DFT results

According to r2SCAN+rVV10, tetrakis(dimethylamido)zirconium adsorbed on a full inhibitor layer of acetic acid (bound by AcOH + OH* → C2H3O2* + H2O; 4.5 per nm²), less one molecule per cell, on hydroxylated monoclinic ZrO2(-111), with 4.5 bridging OH per nm² (1.33 nm² cell) (remark: not checked against measurements) has a molecular adsorption energy (negative if bound) of -1.13 eV.